Calculated properties

According to rev-vdW-DF2//r²SCAN+rVV10, a neutral Bi atom on Ge's site in clean germanium (001) surface with a 2×1 reconstruction (1.28 nm² simulation cell) (remark: r2SCAN+rVV10 missed its lab check; includes a rearrangement of the surface) has an energy of the atom in the outermost layer relative to the ninth layer of -1.67 eV.
According to DD-r²SCAN, the C-Ge pair (C(O)–Ge(Si)) in quartz (silicon dioxide) [P3_221, trigonal] (most stable configuration of each charge state) (remark: its two charges lie on unlike sites or axes; not checked against measurements) has a (-1/-2) double acceptor level above the valence band of 7.73 eV, a pressure dependence of the (-1/-2) level above EV, d(ET − EV)/dP of -21 meV/GPa and a pressure coefficient of EC − ε(-1/-2) of 150 meV/GPa.
According to r²SCAN ΔSCF on HSE06 geometries, a Si atom (bonded to 3 O at 1.63 to 1.65 Å and 1 Si at 2.43 Å; 1.4 Å from the defect's centre; 4.5 Å into the amorphous SiO2 from the interface) at an O vacancy (charge 0; 5.2 Å into the amorphous SiO2 from the interface) in a stack of SiO2 on Si3N4 (remark: atoms' shifts narrowly missed their lab check; one small model of the interface; the frozen core made Si's shifts 12% too large in test molecules) has a Si 2p core-level shift (CLS) referenced to the same atom in the defect-free cell of -0.66 eV.
According to HSE06 at r²SCAN's lattice, the B-N pair (B(Ga)–N(i)) in wurtzite gallium(III) nitride (q = -1, point group Cs) has a d_min(N–B) at the defect of 1.445 Å.
According to r2SCAN, cleavage along a (100) plane decorated with O interstitials in titanium mononitride (TiN) [Fm-3m, cubic] (2.79 O/nm² (1 per 4 in-plane primitive cells), charge-neutral cell, cleaved between planes 2.12 Å apart, Ti and N in the outermost layer of both faces) has a rigid decohesion energy at an opening of 2.2 Å of 2.344 J m⁻² and a rigid separation energy in the large-separation limit of 2.619 J m⁻².
According to r²SCAN+rVV10, the band of the Ge-O stretch of OH bonded to Ge (3 modes per cell) at the reacting site before the step O-H* + MoO2Cl2 → O-MoO2Cl* + HCl on (OH + H)/Ge(100)-(2×1) with one pair on every dimer and all pairs oriented alike along the row (slab model with a cell area of 1.3 nm²) has a lowest harmonic frequency in the band of 646 cm-1 and an upper end of the band's harmonic frequency range of 665 cm-1.
According to DD-PBE0 on HSE06 geometries, the Al-N pair (Al(In)–N(O)) in bixbyite indium sesquioxide [Ia-3, cubic] (charge +2, spin 1/2, on the In site with 6 O at a mean 2.19 Å, about C1 symmetry, nucleus: Al with 4 O at 1.85 to 1.96 Å and 1 N at 1.91 Å, part of the defect, 1.91 Å from the atom with the most spin) has a quadrupole coupling constant CQ(²⁷Al) of -5.26 MHz and a N↑ − N↓ in the atom's Voronoi cell of 0.001 electrons.
At the ωB97M-V/SMD//B3LYP-D4 level, the aqueous cleavage of the Si-Sb bond of SiH2(OH)-SbH2 (a cluster model of antimony-doped silicon) by F⁻ with NH4⁺ (3 additional explicit water molecules, 1 M preassociated etchant, associative pathway) (remark: this method missed its lab check; the vibrations don't confirm a saddle) shows an activation free energy from the separated reactants to the first transition state (Si–F bond formation) at 25 °C of 40.2 kJ mol⁻¹.
According to HSE06 ΔSCF on r²SCAN+rVV10 geometries, an O atom (bonded to C, and to Zn of the surface; accepting an H bond from O; one of 2 alike) of intact adsorbed CO2 on hydroxylated wurtzite ZnO(0001), with 5.6 bridging OH per nm² (coverage 0.92 per nm²) (remark: the slab has an unscreened polarization field; the slab's own field lowers the top's lines by roughly 0.2 eV against the substrate's; a bond of the surface opens) has an O 1s binding energy (referenced to the vacuum level of the adsorbate-free surface, calibrated to one measured line) of 534.36 eV and an O 1s CLS relative to the substrate component of 1.24 eV.
At the PBEsol on HSE06 geometries level, the S-Ta pair (S(O)–Ta(Hf)) in monoclinic hafnium dioxide [P2_1/c, monoclinic] (charge -1, spin 1, on the O site with 3 Hf at a mean 2.08 Å, about C1 symmetry, nucleus: Hf with 6 O at 2.03 to 2.26 Å and 1 S at 2.53 Å, 3.49 Å from the atom with the most spin) (remark: hardly checked against measurements for such a metal; the isotropic part lacks core polarization) shows an A_iso(¹⁷⁷Hf) of 18.7 MHz and a ¹⁷⁷Hf anisotropic hyperfine parameter b (A∥ = a + 2b) of 0.49 MHz.
At the HSE06 on r²SCAN+rVV10 geometries level, cation-codoped polar orthorhombic HfO2 containing Ba (3.12% of cation sites) and W (3.12% of cation sites) (no applied stress, one quasirandom Hf30BaWO64 supercell, single-domain homogeneous reversal by way of the T phase (P4_2/nmc)) (remark: not checked against measurements; the tetragonal structure is distorted) shows a polarisation switching barrier of 51.6 meV per formula unit.
At the PBEsol on r²SCAN+rVV10 geometries level, a shorted FeCAP made of (001)-oriented Pca21 Hf0.5Zr0.5O2 and (111)-oriented, titanium-terminated TiN electrodes (8 cation planes thick, ordered alloy, rock-salt TiN strained to fit the film, single domain, polarization counted from cubic fluorite, with Al in place of all the outermost cations and 1/2 O removed for each outermost cation at its top interface, polarized toward the top interface) (remark: the same calculation in HSE06 missed its lab check; an interface reacted) shows an electron injection barrier at the electrode from which the polarization points away of 0.73 eV, a Schottky barrier for electrons ΦBn (P toward the contact) of 0.48 eV, a p-type Schottky barrier with polarisation pointing away from the interface of 3.29 eV and a depth of the valence-band maximum below the electrode Fermi level (P toward the interface) of 3.55 eV.
At the rev-vdW-DF2//r²SCAN+rVV10 level, the reaction Sn* + 4 F* + 2 pyridine(g) → Sn vacancy + SnF4(py)2(g) (py = pyridine) at a top Sn atom (originally bonded to 5 O and 1 F) on fluorinated rutile SnO2(110), with 9.3 F per nm² (1.29 nm² cell) (remark: not checked against measurements; sensitive to the slab's thickness) shows a ΔE_rxn per atom removed (overall reaction) of 2.26 eV.
At the ωB97M-V//ωB97X-D3(BJ) level, the post-reaction complex of the ligand exchange InH2Cl + AlH3 → InH3 + AlH2Cl in the gas phase (calculated as a singlet) (remark: not checked against measurements) shows a 298 K enthalpy referenced to the isolated reactants of -142.1 kJ mol⁻¹.
According to G0W0@ωB97X-D3(BJ)//ωB97X-D3(BJ), gaseous TaFCl2 (name: dichlorofluorotantalum) (remark: not checked against measurements; a ground state's spin is unsure; spin-contaminated) has an electron binding energy of occupied level 7, numbered downward from the highest with degenerate levels taken together of 17.0 eV, an electron binding energy of occupied level 8, numbered downward from the highest with degenerate levels taken together of 25.4 eV and an electron binding energy of occupied level 9, numbered downward from the highest with degenerate levels taken together of 36.6 eV.
According to harmonic transition-state theory on r²SCAN+rVV10//rev-vdW-DF2, the reaction AlH3(N(CH3)3)* → AlH3* + N(CH3)3* on Al/Sc-terminated Al3Sc(111) precovered with 6.9 Cl per nm² (periodic surface cell of 1.16 square nanometres) (remark: the same calculation in rev-vdW-DF2 missed its lab check on clean surfaces' barriers; only an estimate, as no saddle converged; may be too fast, as any rise to the separated fragments isn't counted) has a log₁₀ of the reaction probability per gas-surface collision at 300 °C, without blocking by the layer of 0.0.